Computed values

| crystal | symmetry | method | result |
|---|---|---|---|
| Ag<sub>5</sub>Ca<sub>6</sub>Ge | #65 | r2SCAN meta-GGA | N(E<sub>F</sub>) 0.53 per eV per atom |
| LaNi<sub>2</sub>Sr | #38 | r2SCAN meta-GGA | unscreened plasma frequency 2.94 eV; square root of the mean-square Fermi velocity 3.08 ×10⁵ m/s; ρλ 18.9 ×10⁻¹⁶ Ω m²; ω<sub>p</sub>,min 2.24 eV; maximum plasma frequency 3.26 eV; best-axis ρλ 15.4 ×10⁻¹⁶ Ω m² |
| AlIr<sub>2</sub>TiY | #119 | r2SCAN meta-GGA | volume 18.4 Å3/atom |
| Sc4C | P-3m1 | r2SCAN meta-GGA | (ρλ)_max (worst transport axis) 294 ×10⁻¹⁶ Ω m²; charge-current spin polarization P<sub>j</sub> -25 % |
| I<sub>6</sub>Li<sub>2</sub>Pt | #148 | r2SCAN shifted to the HSE06 gap with spin–orbit coupling | long-wavelength refractive index 2.59; optical dielectric constant 6.73; n at 589 nm 3.21; birefringence in the long-wavelength limit 0.027; Δn at 589 nm 0.115; photon energy at which the direct absorption coefficient reaches 1 μm⁻¹ 1.85 eV |
| B<sub>3</sub>CsO<sub>5</sub> | #19 | r2SCAN meta-GGA | effective electron mass in the c direction 0.52 m₀; m<sub>e</sub>*[010] 0.56 m₀; electron m* (∥ a) 0.60 m₀ |
| Br<sub>2</sub>ClNSm<sub>2</sub> | #12 | r2SCAN+rVV10 | E<sub>form</sub> -2.25 eV atom⁻¹ |
| Ag<sub>4</sub>AlIn<sub>2</sub>Sr | #166 | r2SCAN meta-GGA | distance between the nearest silver and aluminum atoms 2.62 Å; distance between the nearest silver and indium atoms 2.71 Å; distance between the nearest strontium and silver atoms 3.43 Å |
| Sr2YCu2MnO7 | Ima2 | r2SCAN+U | electric field gradient V<sub>zz</sub> at Sr -4.49 ×10²¹ V/m²; electric field gradient asymmetry η at the strontium nucleus 0.14; absolute value of eQV_zz/h at the strontium nucleus 33.1 MHz; highest pure quadrupole resonance frequency of strontium 5.51 MHz; electric field gradient V<sub>zz</sub> at Y -2.39 ×10²¹ V/m²; electric field gradient asymmetry η at the yttrium nucleus 0.01 |
| As<sub>2</sub>CuO<sub>8</sub>Pb<sub>2</sub> | #12 | r2SCAN meta-GGA | m<sub>e</sub>*[010] 2.5 m₀; electron m* (∥ a) 6.9 m₀ |
| Sc3Pd2Al3Si | P-62m | r2SCAN meta-GGA | absolute value of eQV_zz/h at the palladium nucleus 157 MHz; highest pure quadrupole resonance frequency of palladium 47.0 MHz; electric field gradient V<sub>zz</sub> at Al -2.49 ×10²¹ V/m²; electric field gradient asymmetry η at the aluminum nucleus 0.67; absolute value of eQV_zz/h at the aluminum nucleus 8.83 MHz; highest pure quadrupole resonance frequency of aluminum 2.47 MHz |
| Cu<sub>3</sub>S<sub>4</sub>Sb | #215 | r2SCAN meta-GGA | electric field gradient asymmetry η at the sulfur nucleus 0.00; absolute value of eQV_zz/h at the sulfur nucleus 26.3 MHz; highest pure quadrupole resonance frequency of sulfur 13.1 MHz |
| HoNi2P2 | I4/mmm | r2SCAN meta-GGA | real relative permittivity (n² − k²) at 633 nm 1.8; imaginary permittivity ε″ at 633 nm 13 |
| double perovskite MnMoO<sub>6</sub>Sr<sub>2</sub> | #14 | r2SCAN+U | mean Bader atomic volume of strontium 15.9 Å³; mean Bader atomic volume of manganese 9.3 Å³; mean Bader atomic volume of molybdenum 8.3 Å³; mean Bader atomic volume of oxygen 13.2 Å³ |
| CuNbTe<sub>2</sub> | #11 | r2SCAN meta-GGA | absolute value of eQV_zz/h at the niobium nucleus 31.8 MHz; highest pure quadrupole resonance frequency of niobium 5.22 MHz |
| AgPtSr | #14 | r2SCAN meta-GGA | n(Pt 5d) per atom summed over filled states 9.4; band center ε_5d − E<sub>F</sub> of occupied Pt states -2.67 eV; n(Ag 4d) per atom summed over filled states 9.9; band center ε_4d − E<sub>F</sub> of occupied Ag states -4.71 eV |